transition-state theory on rev-vdW-DF2//r2SCAN+rVV10 gives the reaction Ru(tmm)(CO)3 → Ru(tmm)(CO)2* + CO (Ru(tmm)(CO)3 = tricarbonyl(trimethylenemethane)ruthenium) at a full inhibitor layer of tris(dimethylamino)(methyl)silane (bound by SiMe(NMe2)3 + H* → SiC5H15N2* + C2H7N; 0.7 per nm²) on methylated amorphous SiO2 with 2.8 Si-CH3/nm² and 1.4 OH/nm² (model of SiOCH) (1.45 nm² cell, gas at 10 Pa) (remark: not checked against measurements; one patch of a glass that a learned potential made; the slab may have a lower form; with estimated vibrations) a common logarithm of the net per-site reaction rate in s⁻¹ at 150 °C, competition from other reactions ignored of -18.5, a common logarithm of the net per-site reaction rate in s⁻¹ at 250 °C, competition from other reactions ignored of -15.1 and a common logarithm of the net per-site reaction rate in s⁻¹ at 350 °C, competition from other reactions ignored of -12.8.
transition-state theory on r2SCAN+rVV10 predicts that the reaction N-H* + Ru(EtCp)2 → N-Ru(EtCp)* + EtCpH (Ru(EtCp)2 = bis(ethylcyclopentadienyl)ruthenium) at a full inhibitor layer of dichlorodimethylsilane (bound by SiMe2Cl2 + H* → SiC2H6Cl* + HCl; 2.6 per nm²), less one molecule per cell, on NH2/NH-terminated amorphous Si3N4 (4.3 NH2/nm², 4.3 NH/nm²) (1.16 nm² cell, gas at 10 Pa) (remark: not checked against measurements; its edge-sharing tetrahedra may be unusually reactive; one patch of a glass that a learned potential made; the slab has a lower form; with estimated vibrations) has a common logarithm of the net per-site reaction rate in s⁻¹ at 150 °C, competition from other reactions ignored of -23.4, a common logarithm of the net per-site reaction rate in s⁻¹ at 250 °C, competition from other reactions ignored of -19.2 and a common logarithm of the net per-site reaction rate in s⁻¹ at 350 °C, competition from other reactions ignored of -16.3.
transition-state theory on r2SCAN+rVV10 predicts that the reaction Ru(tmm)(CO)3 → C7H5O3Ru* + H* (by C-H scission; Ru(tmm)(CO)3 = tricarbonyl(trimethylenemethane)ruthenium) at a full inhibitor layer of pentanenitrile (bound by BuCN → C5H8N* + ½ H2; 2.5 per nm²), less one molecule per cell, on clean Ru(0001) (1.57 nm² cell, gas at 10 Pa) (remark: not checked against measurements; assumes that the H is carried off; with estimated vibrations) has a common logarithm of the net per-site reaction rate in s⁻¹ at 150 °C, competition from other reactions ignored of 4.2, a common logarithm of the net per-site reaction rate in s⁻¹ at 250 °C, competition from other reactions ignored of 4.2 and a common logarithm of the net per-site reaction rate in s⁻¹ at 350 °C, competition from other reactions ignored of 4.1.
transition-state theory on ωB97M-V//r2SCAN+rVV10 predicts that the reaction Ru(tmm)(CO)3 → Ru(tmm)(CO)2* + CO (Ru(tmm)(CO)3 = tricarbonyl(trimethylenemethane)ruthenium) at a full inhibitor layer of trimethoxy(propyl)silane (bound by Si(nPr)(OMe)3 + H* → SiC5H13O2* + CH4O; 2.5 per nm²) on amorphous HfO2 with 6.7 OH per nm² (1.19 nm² cell, gas at 10 Pa) (remark: not checked against measurements; from a constrained structure, not a true saddle; one patch of a glass that a learned potential made; the final products' energy is unknown; with estimated vibrations) has a common logarithm of the net per-site reaction rate in s⁻¹ at 150 °C, competition from other reactions ignored of -54.9, a common logarithm of the net per-site reaction rate in s⁻¹ at 250 °C, competition from other reactions ignored of -44.5 and a common logarithm of the net per-site reaction rate in s⁻¹ at 350 °C, competition from other reactions ignored of -37.4.